amorphous Si3N4 with 4.3 NH2 and 4.3 NH per nm², reaction [C2H3O2]* + Ru(C6H6)(chd) → [C2H3O2]Ru(C6H6)* + chd (Ru(C6H6)(chd) = (benzene)(1,3-cyclohexadiene)ruthenium) at a full inhibitor layer of acetic acid (bound by AcOH + NH2* → C2H3O2* + NH3; 4.3 per nm²), 1.16 nm² cell / r²SCAN+rVV10 (remark: not checked against measurements; from a constrained structure, not a true saddle; its edge-sharing tetrahedra may be unusually reactive; one patch of a glass that a learned potential made; the slab has a lower form; the true top may be higher) / E_TS relative to the separated reactants: 2.67 eV / energy barrier with respect to the adsorbed state: 3.48 eV
amorphous SiO2 with 4.1×10¹⁴ OH/cm², reaction O-H* + HfCl4 → O-HfCl3* + HCl at a full inhibitor layer of butanoic acid (bound by nPrCOOH + OH* → C4H7O2* + H2O; 3.4 per nm²), 1.45 nm² cell / ωB97M-V//r²SCAN+rVV10 (remark: not checked against measurements; from a constrained structure, not a true saddle; one patch of a glass that a learned potential made; the slab has a lower form) / E_TS relative to the separated reactants: 0.25 eV / energy barrier with respect to the adsorbed state: 2.04 eV / inhibitor-induced shift in transition-state energy (inhibited minus uninhibited surface, each at its best site): 0.97 eV
pristine W(110), reaction HfI4 → HfI3* + I* at a full inhibitor layer of pyridine (bound by pyridine → C5H4N* + ½ H2; 4.7 per nm²), less one molecule per cell,, 1.48 nm² cell / r²SCAN+rVV10 (remark: not checked against measurements; the inhibitors move aside, over an unknown barrier; the top may be a constrained point on the way into the layer) / E_TS relative to the separated reactants: -1.01 eV / inhibitor-induced shift in transition-state energy (inhibited minus uninhibited surface, each at its best site): 4.18 eV
pristine Ru(0001), reaction [C2H2N3]H* + Hf(NMe2)4 → [C2H2N3]Hf(NMe2)3* + HNMe2 (Hf(NMe2)4 = tetrakis(dimethylamido)hafnium) at a full inhibitor layer of 1,2,4-triazole (bound by triazole → C2H3N3*; 3.8 per nm²), less one molecule per cell,, 1.57 nm² cell / r²SCAN+rVV10 (remark: not checked against measurements; the top may be a constrained point on the way into the layer) / E_TS relative to the separated reactants: -0.99 eV